First-principles data

PBEsol gives 15R-ZnS (R3m) (started as R3m (form 2)) an E_form of -0.81 eV/atom. As measured, ZnS (zinc blende, F-43m) has a formation enthalpy of -49.2 kcal/mol, or -1.07 eV/atom (298 K). LDA gives monoclinic Cu₄AgNi (Cm, No. 8) (remark: doubtful: it includes the strain energy of another functional's geometry) an E_form of 0.13 eV/atom. MACE-MPA-0 (machine-learned potential) gives rhombohedral RuLaBa₂O₆ (R-3, No. 148) an E_form of -2.52 eV/atom. PBE predicts that orthorhombic ordered Mg₀.₇₅Zn₀.₂₅F₂ (Cmmm, No. 65) (remark: doubtful: it includes the strain energy of another functional's geometry) has an E_form of -3.26 eV/atom. PET-OMat-S (machine-learned potential) gives rhombohedral Co₃PtGeSi₃ (R3, No. 146) an E_form of -0.43 eV/atom. r²SCAN predicts that hexagonal AgLi₅Te₃ (P-62m, No. 189) has an E_form of -0.78 eV/atom. PET-OMAD-S (machine-learned potential) predicts that δ′-NbN (P63/mmc) (started as NiAs type) has an E_form of -1.18 eV/atom. When NbN (phase not stated) is measured, the formation enthalpy is -59 kcal/mol, or -1.28 eV/atom (298 K). PBE gives monoclinic GaInSc₄N₆ (C2/m, No. 12) an E_form of -1.18 eV/atom. AM05 predicts that rhombohedral YAlO₃ (yttrium orthoaluminate) (R-3c, No. 167) (remark: doubtful: it includes the strain energy of another functional's geometry) has an E_form of -3.39 eV/atom. Experimentally, YAlO3 (perovskite, Pnma) has a formation enthalpy of -1813.4 kJ/mol (298 K). rev-vdW-DF2 predicts that tetragonal Co₈MoNb₂Cu (P-4m2, No. 115) (remark: doubtful: it includes the strain energy of another functional's geometry) has an E_form of -0.06 eV/atom. LDA predicts that orthorhombic Al₂GaN₂As (Imm2, No. 44) has an E_form of -0.89 eV/atom. r²SCAN predicts that trigonal Al₂Ru₆Nb₃Ti (P-3m1, No. 164) has an E_form of -0.69 eV/atom. SevenNet-0 (machine-learned potential) gives trigonal Sr₂K₂Si₂O₇ (P-3, No. 147) an E_form of -2.57 eV/atom. PBE+rVV10L gives Zr2Ta2WRe (C2/m) (remark: doubtful: it includes the strain energy of another functional's geometry) an E_form of -0.21 eV/atom. PBEsol gives tetragonal AlFeLa₂O₆ (P4/mmm, No. 123) an E_form of -2.96 eV/atom. PBE gives Mg5HgO6 (P2/m) an E_form of -2.21 eV/atom. PBEsol predicts that cubic MoAl₂ (Fm-3m, No. 225) has an E_form of 0.50 eV/atom. PBEsol+D3(BJ) predicts that orthorhombic PbBaPBr (Pmm2, No. 25) has an E_form of -0.74 eV/atom. PBE gives rhombohedral FeRuBi₂O₆ (R3, No. 146) (remark: doubtful: it includes the strain energy of another functional's geometry) an E_form of -1.02 eV/atom. PBE+D3(BJ) gives AlB3As4 (Imm2) an E_form of 0.56 eV/atom. PBE gives t-zirconium oxide (remark: doubtful: it includes the strain energy of another functional's geometry) an E_form of -3.39 eV/atom. Measurements on ZrO2 (phase not stated) find a formation enthalpy of -1098.2 kJ/mol. PBEsol predicts that monoclinic Cr₂Ti₅N₇ (C2/m, No. 12) (C2/m configuration, 38% heteroatomic pairs) has an E_form of -1.55 eV/atom. SevenNet-0 (machine-learned potential) gives tetragonal LuTaO₄ (lutetium tantalate) (I4₁md, No. 109) an E_form of -3.28 eV/atom. MS2 predicts that hexagonal MnAs (manganese arsenide) (P6₃/mmc, No. 194) (wurtzite starting geometry) (remark: not the ground state; doubtful: it includes the strain energy of another functional's geometry) has an E_form of -0.06 eV/atom. Experimentally, it has a formation enthalpy of -13.7 kcal/mol (298 K). PBEsol gives monoclinic VBiTe₄ (C2/m, No. 12) an E_form of -0.10 eV/atom. MACE-MPA-0 (machine-learned potential) gives monoclinic GeHf₂O₆ (C2, No. 5) an E_form of -2.95 eV/atom. PET-OMat-S (machine-learned potential) predicts that rhombohedral ordered Sc₀.₇₅Al₀.₂₅N (R-3m, No. 166) has an E_form of -1.74 eV/atom. PBEsol predicts that CaMnAsBr (Pmm2) (remark: not the ground state) has an E_form of -0.64 eV/atom. r²SCAN gives orthorhombic Sn₂Ag₅Hf (Pmm2, No. 25) an E_form of 0.03 eV/atom. PBEsol predicts that hexagonal Bi₂Ag₃Rb₃ (P-6m2, No. 187) has an E_form of 0.15 eV/atom. PET-OMat-S (machine-learned potential) predicts that trigonal Co₂V (P-3m1, No. 164) has an E_form of 0.06 eV/atom. PBE+D3 gives monoclinic ZnSiN₂ (zinc silicon nitride) (P2₁/c, No. 14) (remark: doubtful: it includes the strain energy of another functional's geometry) an E_form of -0.81 eV/atom.